First-principles data

F_O in low-density a-InGaZnO4 (5.24 g/cm³), at an O site originally bonded to Ga at 1.87 Å, In at 2.11 Å, In at 2.15 Å by DD-PBE0 (remark: a learned potential made the glass; not checked against measurements; one site in one model; one of its charges may have a lower form; it settled at another place or with other bonds) → (+1/-1) thermodynamic transition level below the conduction band edge -0.29 eV